Computed values

1. TiGe7O16 (P2, no. 3): hybrid DFT (HSE06) κL along a at 300 K (HSE06, BTE) 19.03 W/m·K, κ_lat along the b axis at 300 K from the phonon Boltzmann equation in HSE06 16.25 W/m·K, κL along c at 300 K (HSE06, phonon BTE) 20.61 W/m·K, phonon MFP at 50% of cumulative κL at 300 K from the HSE06 Boltzmann transport equation 87.2 nm, isotropic average of κl at 300 K in the absence of isotopic disorder (HSE06 Boltzmann transport calculation) 19.09 W/m·K, fraction of the scattering of heat-carrying phonons arising from four-phonon (4ph) processes in an HSE06 Boltzmann transport calculation at 300 K 2.0 %
2. Ag2HgSiSe3S (Cm, no. 8): full matrix elements in PBEsol, on HSE06's bands full-matrix-element hole mobility 28 cm² V⁻¹ s⁻¹
3. Chevrel-phase ThMo6S8: an independent-particle absorption spectrum (r2SCAN, shifted to HSE06's gap) (remark: by direct transitions alone, 0.19 eV above the indirect gap) absorption onset (α = 1 μm⁻¹) 1.58 eV
4. Cu3In8GaSe14 (P1, no. 1), temperature: 300: Boltzmann equation in r2SCAN r2SCAN direction-averaged lattice thermal conductivity κL at 300 K 0.83 W/m·K, worst-direction phonon thermal conductivity kph at 300 K (Boltzmann transport, r2SCAN) 0.79 W/m·K, κph anisotropy ratio (max/min, 300 K, r2SCAN-BTE) 1.13, r2SCAN BTE mode-averaged phonon linewidth normalized by frequency at 300 K 3.33 %, fractional contribution of intermode tunnelling to κph at T = 300 K from the phonon Boltzmann equation in r2SCAN 17.96 %
5. LiInSb4 (F222, no. 22): r2SCAN+rVV10 magnetic moment per atom 0.0 Bohr magnetons per atom
6. MoO3 (P2_1, no. 4): DFT (r2SCAN) shear modulus G 43.5 GPa, Young's modulus of elasticity 90.9 GPa
7. Ba3La2Ge2S4 (R-3m, no. 166): r2SCAN+rVV10, from the optical spectrum free-carrier plasma energy 3.27 eV
8. Co2CdIn5 (Cccm, no. 66), (011) surface plane: DFT (r2SCAN) γ_surf 0.6 J/m^2
9. Cs2NaSbF6 (Fm-3m): rev-vdW-DF2 calculated E_gap 4.3 eV
10. IrPTe (Pca21): DFT (r2SCAN) atomic volume 19 Å3/atom
11. Ga2GeTe (I-42d, no. 122), temperature: 300, carriers: holes, doping: 19: r2SCAN's bands with HSE06+D3's correction to the gap (with spin-orbit coupling) calculated Eg^SOC 1.11 eV
12. SrCaN4 (P4/mmm, no. 123): G₀W₀@r2SCAN Fermi-level band narrowing in r2SCAN-based single-shot GW -1 %, G0W0 occupied bandwidth (r2SCAN starting point) 2.61 eV, G0W0 quasiparticle weight at the Fermi level (r2SCAN starting point) 0.58
13. ZnBeS2 (P-4m2, no. 115): DFT (r2SCAN) magnetic moment per atom 0.0 Bohr magnetons per atom
14. HfZr3Tl2C2 (P3m1, no. 156): DFT (r2SCAN) ρ(300 K) 14 μΩ·cm
15. Zn3NiTi2O9 (P3c1, no. 158): DFT (r2SCAN) atomic volume 10 Å3/atom
16. Na2MnO2 (Immm): DFT (r2SCAN) maximum atomic magnetic moment μ_max 2.66 μ_B, μ_0M_s 0.00 T, magnetic energy difference ΔE = E_other − EFM (lowest-energy other order) -68.6 meV per magnetic atom